DFT results

With TM, we obtain for CrHf2Zn (P4/mmm) (remark: doubtful: it includes the strain energy of another functional's geometry) a formation energy from the elements of -0.1 eV per atom.
Calculations on ordered Al0.5In0.5B2 (Pmmm) (1:1 superlattice) with DFT (PBEsol) yield a formation energy from the elements of 0.3 eV per atom.
Calculations on Hf3Ni2Pt4Zr3 (P-1) (2:2 superlattice) with DFT (r2SCAN) yield a formation energy from the elements of -1.0 eV per atom.
Calculations on CdHgMgSe4Zn (Pm) (2:2 superlattice) with PET-OMAD-S (machine-learned potential) yield a formation energy from the elements of -0.6 eV per atom.
With DFT (r2SCAN), we obtain for In2Ag3Au3Sb2 (P21/m) (2 + 2 superlattice) a formation energy from the elements of 0.0 eV per atom.
With DFT (r2SCAN), we obtain for LiNaS4Sc2 (P3m1) (3:3 superlattice) a formation energy from the elements of -2.0 eV per atom.
With DFT (r2SCAN), we obtain for AsCrMnP (Pm) (1:1 superlattice) (remark: doubtful: it includes the strain energy of another functional's geometry) a formation energy from the elements of -0.3 eV per atom.
Calculations on AsB2P (Pmc21) with RPA@r²SCAN yield a formation energy from the elements of -0.3 eV per atom.
With DFT (r2SCAN), we obtain for Al2AsInNP (Pm) (1:1 superlattice) a formation energy from the elements of -0.5 eV per atom.
Calculations on Au2BiIn (Amm2) with hybrid DFT (HSE06) (remark: doubtful: it includes the strain energy of another functional's geometry) yield a formation energy from the elements of -0.1 eV per atom.
With DFT (PBEsol), we obtain for CPY10 (R-3m) (1:1 superlattice) a formation energy from the elements of -0.3 eV per atom.
Calculations on AgCo2 (I4/mmm) with OFR2 (remark: doubtful: it includes the strain energy of another functional's geometry) yield a formation energy from the elements of 0.3 eV per atom.
Calculations on CoGaMn2 (F-43m) with PET-OMat-S (machine-learned potential) yield a formation energy from the elements of -0.1 eV per atom.
Calculations on Ni2SbSn (Amm2) with DFT (r2SCAN) yield a formation energy from the elements of -0.1 eV per atom.
With DFT (r2SCAN), we obtain for Hg2MgS2Se4Zn3 (Cm) a formation energy from the elements of -0.8 eV per atom.
With hybrid DFT (HSE06), we obtain for CsSbTe2 (R3m) a formation energy from the elements of -0.6 eV per atom.